Calculated properties

compound, symmetry, case, theory, remark, result
"Ni(CO)4 adsorbed on (111)-oriented, Ni/Si-terminated NiSi after prior adsorption of 5.2 Cl atoms per nm²", -, A = 1.16 nm², optB88-vdW//rev-vdW-DF2, the same calculation in rev-vdW-DF2 missed its lab check on clean surfaces; an adsorbed state may be short-lived, ΔE_ads (negative for stable adsorption) -0.52 eV
bare NiAl(110), -, "ordered monolayer of the sulfonic acid C8H18O3S (R-SO3H → RSO3* + ½ H2, R = octyl)", BEEF-vdW on rev-vdW-DF2 geometries, this kind of calculation missed its lab check, "energetically most favourable coverage on a per-molecule basis, of 3.46 and 4.33 3.46 molecules/nm²"
SiO2(101) surface (α-cristobalite) bearing 4.9 OH/nm² as single silanols, -, "reaction O-VCl3* + NH3 → O-VCl2(NH2)* + HCl (co-reactant's ligand exchange; following O-H* + VCl4 → O-VCl3* + HCl; the grafted V is bonded to one O and one OH of the surface), surface supercell of 1.63 nm²", transition-state theory on RPBE//r2SCAN+rVV10, r2SCAN+rVV10 missed its lab check on barriers; a lower path may exist, "log10(rate/s⁻¹) per free site from the gas at 1 Torr, 300 °C -4.1; log10(rate/s⁻¹) per free site from the gas at 1 Torr, 400 °C -3.2; log10 k (s⁻¹) for barrier crossing from the adsorbed state, 100 °C -9.5; log10 k (s⁻¹) for barrier crossing from the adsorbed state, 200 °C -4.9; log10 k (s⁻¹) for barrier crossing from the adsorbed state, 300 °C -1.9; log10 k (s⁻¹) for barrier crossing from the adsorbed state, 400 °C 0.2"
aluminum nitride AlN, -, "Al-site Re, net spin moment: 1 μB for charge +1, 0 μB for charge 0", HSE06 hybrid DFT, "such barriers missed their lab check, and real ones can be far lower", "classical electron trapping barrier from configuration-coordinate potential energy curves, defect charge +1 before capture 1.29 eV; Eb (Marcus), electron capture, q = +1 0.97 eV; non-radiative hole-capture barrier by Marcus theory, starting from charge state 0 2.18 eV"
cubic Cu, Fm-3m, "(100) cleavage with Ni replacing Cu atoms at the fracture plane, 1 Ni per 4 primitive in-plane unit cells (planar density 3.92 × 10¹⁴ cm⁻²), electrically neutral cell, fracture plane between layers initially 1.79 Å apart", r2SCAN meta-GGA, -, rigid-body separation energy E_sep at a crack opening of 2.2 Å 3.409 J/m²; energy per unit area to pull the two halves far apart without relaxation 3.766 J/m²
monoclinic HfO2, -, "Hf-site Y complexed with O-site N, charge -1, spin 1/2, on the O site with 4 Hf at a mean 2.20 Å, about C1 symmetry, nucleus: O with 2 Hf at 2.00 to 2.08 Å and 1 Y at 2.16 Å, 2.67 Å from the atom with the most spin", HSE06 hybrid DFT, this charge is never the stable one, isotropic ¹⁷O hyperfine constant A_iso -7.25 MHz; electron–nuclear dipolar coupling constant T for ¹⁷O (A∥ = A_iso + 2T) -4.39 MHz; eQV_zz/h at the ¹⁷O nucleus -1.05 MHz; η 0.18; integrated spin magnetization in the atom's Voronoi volume 0.024 electrons; PAW-sphere s spin population of the atom 0.001 electrons
defect complex of C_O and H near the interface of amorphous Al2O3 on amorphous InGaZnO4, -, "d_int = 6.9 Å (in a-InGaZnO4, from interface #1)", HISS, one site in one model; includes a wider rearrangement of the stack; an unsure charge correction; the passivant doesn't stay bonded at the defect; its depth differs with its charge; not checked against measurements, "passivation reaction energy referenced to H2 molecules, with the Fermi level at mid-gap of amorphous InGaZnO4 (negative = exothermic) -2.01 eV"
hydrolysis of the Al-O bond of Al(OH)2(H2O)-OSi(OH)3 under acidic conditions with H3O⁺ in aqueous solution (cluster model of a silicate of Al), -, "hydrolytic pathway, 1 M etchant, 3 added explicit waters", PBE0-D3(BJ)/SMD//B3LYP-D4, "this method missed its lab check; the metal has fewer neighbors than in many solids, so may react far more easily than its film; the metal may hold too few waters; ωB97M-V's barriers on metals are below measured ones; forms with a further bridge, which can be much lower, were left out", Gibbs free energy barrier at 25 °C (largest rise from the reactants or any preceding minimum) 34.8 kJ/mol; log10(k_Eyring/s⁻¹) per bond at 25 °C with 1 mol/L etchant 6.7